DFT results

Calculations on Cu self-diffusion along the Σ11 (332)[1-10] symmetric tilt grain boundary in fcc Cu with r2SCAN (remark: this method missed its lab check) yield an activation energy including any defect formation (along [1-10]) of 1.15 eV, an activation energy including any defect formation (along [11-3]) of 1.45 eV and an activation energy in the easiest direction minus the bulk's of -0.81 eV.
Calculations on H diffusion along the Σ3(111)[1-10] symmetric tilt GB in bcc Mo with RPBE (remark: the same calculation in r2SCAN missed its lab check) yield an activation energy including any defect formation (along [1-10]) of 0.55 eV, an activation energy including any defect formation (along [11-2]) of 0.55 eV, an activation energy in the easiest direction minus the bulk's of 0.39 eV and an activation energy in the easiest direction minus the bulk's, plus the segregation energy of -0.49 eV.